r2SCAN meta-GGA run on rhombohedral La3Pd8In in R3m finished: density ρ = 9.77 g/cm³
r2SCAN meta-GGA run on cubic Hf4Fe7Ge6 in Im-3m finished: density ρ = 10.3 g/cm³
r2SCAN+U run on trigonal Ba6Mo3O14 in P3 finished: density ρ = 5.28 g/cm³
r2SCAN meta-GGA run on monoclinic SrMgF4 in P21/c (remark: elastically unstable) finished: density ρ = 3.87 g/cm³ [experimental value: SrMgF4 (Cmcm): density = 3.9 g/cm³ (X-ray density, X-ray powder diffraction)]
r2SCAN meta-GGA run on tetragonal CoRh4ZnGa2 in P4/mmm finished: density ρ = 10.6 g/cm³
r2SCAN+U run on monoclinic V4O3F9 in C2 finished: density ρ = 3.53 g/cm³
r2SCAN meta-GGA run on β-PaH3 finished: density ρ = 10.3 g/cm³ [experimental value: PaH3 (α, Pm-3n): density = 10.87 g/cm³]
r2SCAN meta-GGA run on Ba2Cu2Sn in C2/c finished: density ρ = 6.20 g/cm³